First-principles data

* h-BN, C(N) center, at the measured lattice, charge 0, spin 1/2, about D3h symmetry: DFT-HSE06 total spin population on the B atoms 0.15 electrons, total spin population on the C atoms 0.61 electrons, total spin population on the N atoms 0.23 electrons
* 4H-SiC, C(i)-B(C), 4H host, nearly Cs-symmetric S = 1/2 center at the carbon k site, net charge 0: DFT-HSE06 (remark: this charge is never the stable one) total spin population on the B atoms 0.07 electrons, total spin population on the C atoms 0.65 electrons, total spin population on the Si atoms 0.28 electrons
* zinc-blende Si0.5Ge0.5, V(Si)-B(Si), ordered alloy phase, charge state q = -1, electron spin 1, defect geometry close to Cs: DD-PBE0 on HSE06 geometries total spin population on the B atoms 0.01 electrons, total spin population on the Ge atoms 1.28 electrons, total spin population on the Si atoms 0.71 electrons
* alpha-quartz SiO2 (space group P3221), B on Si's site next to interstitial H, charge +1, spin 1/2, about C1 symmetry: DD-PBE0 on HSE06 geometries (remark: HSE06, which gave the structure, may spread the hole too far) total spin population on the B atoms -0.02 electrons, total spin population on the H atoms 0.00 electrons, total spin population on the O atoms 1.03 electrons, total spin population on the Si atoms -0.01 electrons
* monoclinic HfO2, B(Hf) center, charge state 0, total spin 1/2, approximate point group C1: r2SCAN on HSE06 geometries total spin population on the B atoms 0.00 electrons, total spin population on the Hf atoms -0.03 electrons, total spin population on the O atoms 1.03 electrons
* diamond cubic Si (space group Fd-3m), B on Si's site next to interstitial Co, charge 0, spin 1, about C3v symmetry: r2SCAN on HSE06 geometries total spin population on the B atoms 0.09 electrons, total spin population on the Co atoms 1.62 electrons, total spin population on the Si atoms 0.30 electrons
* beta-Si3N4, B(Si) center, q = 0, S = 1/2, approximate Cs symmetry: r2SCAN on HSE06 geometries total spin population on the B atoms -0.01 electrons, total spin population on the N atoms 1.02 electrons, total spin population on the Si atoms -0.01 electrons
* GaN, B(Ga)-B(Ga), charge state +1, total spin 1/2, approximate point group C1: PBEsol on HSE06 geometries total spin population on the B atoms 0.00 electrons, total spin population on the Ga atoms 0.01 electrons, total spin population on the N atoms 0.99 electrons